Computed values

intermetallic Ba10CaLa in I4/mmm, +2% (100) biaxial strain by PBEsol -> lowest optical phonon at the zone centre (negative if imaginary) 23.98 cm⁻¹
TaNb2Au6 in R-3m, at 4 GPa by HSE06 -> lowest optical phonon at the zone centre (negative if imaginary) 51.62 cm⁻¹
NbIrZn in P-6m2 by LDA -> lowest optical phonon at the zone centre (negative if imaginary) 36.77 cm⁻¹
MgSn2HgS4 (magnesium tin mercury sulfide) in P2/m by r²SCAN -> lowest optical phonon at the zone centre (negative if imaginary) 28.68 cm⁻¹
FeRhCoSi (iron rhodium cobalt silicide) in F-43m, +1% strain applied along the [001] axis by HSE06 -> lowest optical phonon at the zone centre (negative if imaginary) 213.6 cm⁻¹
cubic InN, -4.5% (110) biaxial strain by r²SCAN -> lowest optical phonon at the zone centre (negative if imaginary) 479.7 cm⁻¹
Z phase (CrTaN), +1.5% (001) biaxial strain by r²SCAN -> lowest optical phonon at the zone centre (negative if imaginary) 107.7 cm⁻¹
InAlN2 (indium aluminum nitride) in R-3m, under 12 GPa pressure by PBEsol -> lowest optical phonon at the zone centre (negative if imaginary) 205.0 cm⁻¹, lattice thermal conductivity across the c axis at 300 K 21.38 W/(m K)
Sn4STe3 in R-3m, +2% uniaxial strain along [11-20] by LDA (remark: doubtful: differences from other cells or methods may come from unequal k-meshes, smearings or other settings) -> lowest optical phonon at the zone centre (negative if imaginary) -60.68 cm⁻¹
Sn2Pb2S3Se in R3m by PET-OMAD-S (machine-learned potential) -> lowest optical phonon at the zone centre (negative if imaginary) 37.41 cm⁻¹
LaMnSi3 (lanthanum manganese silicide) in I4mm by HSE06 -> lowest optical phonon at the zone centre (negative if imaginary) 138.8 cm⁻¹
HfZrO4 (hafnium zirconium oxide) in Pc by PBEsol -> lowest optical phonon at the zone centre (negative if imaginary) 125.8 cm⁻¹, mean electronic relative permittivity 5.330, long-wavelength refractive index (mean over directions) 2.309
4H-Ag in P6_3/mmc, +2.4% [11-20] uniaxial strain, lateral dimensions fixed by LDA -> lowest optical phonon at the zone centre (negative if imaginary) 47.97 cm⁻¹
KHCl2 in I4/mcm, on the lattice of KHBr2 by r²SCAN -> lowest optical phonon at the zone centre (negative if imaginary) 40.95 cm⁻¹, mean electronic relative permittivity 2.248, long-wavelength refractive index (mean over directions) 1.499, birefringence (extraordinary less ordinary index) -0.113
Zn3HgS2Se2 in Pmm2 by PBEsol -> lowest optical phonon at the zone centre (negative if imaginary) 29.13 cm⁻¹
B6Sb5P in P31m, [11-20]–[0001] shear strain: +1.5% by r²SCAN -> lowest optical phonon at the zone centre (negative if imaginary) 103.5 cm⁻¹